RbK2Na3Br6 (space group C2/m) / HSE / theoretical electronic band gap 5.47 eV
Ca3Al2Ge4 (space group C2/m) / HSE / theoretical electronic band gap 0.00 eV
Tl3NpSb3Se8 (space group R-3m) / HSE / theoretical electronic band gap 0.52 eV
Ni2PTe2 (space group P63/mmc) / HSE / theoretical electronic band gap 0.00 eV
Y2MgPt3Ga4 (space group P-4m2) / r²SCAN / theoretical electronic band gap 0.00 eV
LiCrHfS4 (space group Imma) / HSE / theoretical electronic band gap 2.16 eV
CsTlMn2Cl6 (space group C2/c) / HSE / theoretical electronic band gap 4.88 eV
Ag3NbTe2S2 (space group Cmm2) / HSE / theoretical electronic band gap 1.74 eV